{"compound": "Fe on Mo's site beside O on S's site in free-standing monolayer 2H-MoS2", "method": "rev-vdW-DF2", "remark": "a lower bound, as the guest's own compounds aren't counted; not checked against measurements", "formation energy of the neutral defect in the Mo-rich limit, with Fe and O chemical potentials taken from bcc Fe and gaseous O2 [eV]": 0.53, "formation energy of the neutral defect in the S-rich limit, with Fe and O chemical potentials taken from bcc Fe and gaseous O2 [eV]": -0.81}
{"compound": "manganese substituting for molybdenum next to one hydrogen adatom in free-standing monolayer 2H-MoTe2", "method": "rev-vdW-DF2", "remark": "the same atoms are lower as another defect; its spin or shape changed in this method; a lower bound, as the guest's own compounds aren't counted; not checked against measurements", "E_f^0 under Mo-rich growth, Mn from α-Mn, H from gas-phase H2 [eV]": 2.02, "E_f^0 under Te-rich growth, Mn from α-Mn, H from gas-phase H2 [eV]": 1.49}
{"compound": "rhenium ad-atom on a single freestanding sheet of 2H-phase WSe2", "method": "r²SCAN+rVV10", "remark": "the same atoms are lower as another defect; not checked against measurements", "charge-neutral formation energy, hcp Re reference [eV]": 6.10}
{"compound": "Cl adsorbed on free-standing single-layer BiOCl", "method": "rev-vdW-DF2", "remark": "not checked against measurements", "formation energy of the neutral defect relative to gas-phase Cl2 [eV]": 0.84}
{"compound": "intralayer interstitial Nb in free-standing monolayer WS2 (2H phase)", "method": "HSE06", "remark": "the same atoms are lower as another defect; not checked against measurements", "zero-charge defect formation energy, bcc niobium metal reservoir [eV]": 5.18}
{"compound": "OH on Se's site in free-standing monolayer SnSe (puckered)", "method": "r²SCAN+rVV10", "remark": "a lower bound, as the guest's own compounds aren't counted; not checked against measurements", "formation energy of the defect in its neutral state, Sn-rich, with O from O2 gas and H from H2 gas [eV]": -1.50, "formation energy of the defect in its neutral state, Se-rich, with O from O2 gas and H from H2 gas [eV]": -0.84}